Calculated properties

* gaseous TiCp(OMe)3⁻, doublet, anion of: (cyclopentadienyl)trimethoxotitanium: ωB97X-D3(BJ) Hirshfeld charge on the Ti atom 0.42 e, Hirshfeld charge on the cyclopentadienyl ligand -0.34 e, least positive Hirshfeld charge on one methoxo ligand -0.37 e, most positive Hirshfeld charge on one methoxo ligand -0.36 e, Hirshfeld spin population on the Ti atom 0.87, Hirshfeld spin population on the cyclopentadienyl ligand 0.06